[HSE06] trigonal Fe9Al2Zn (P-3m1) (remark: doubtful): C11 = 125.7 GPa, C12 = 99.61 GPa, C13 = 73.87 GPa, C33 = 295.1 GPa, C44 = 10.67 GPa
[PET-OMat-S (machine-learned potential)] rhombohedral Cs4Hg4Tl4BiSb3 (R3m): C11 = 22.29 GPa, C12 = 24.64 GPa, C13 = 8.10 GPa, C33 = 14.52 GPa, C44 = 4.76 GPa
[SevenNet-l3i5 (machine-learned potential)] trigonal NiCu2In3 (P3m1): C11 = 54.96 GPa, C12 = 56.77 GPa, C13 = 70.85 GPa, C33 = 111.9 GPa, C44 = -10.98 GPa
[PET-OMat-S (machine-learned potential)] tetragonal TaAgCu (P4/nmm): C11 = 210.8 GPa, C12 = 108.8 GPa, C13 = 106.1 GPa, C33 = 164.6 GPa, C44 = 48.72 GPa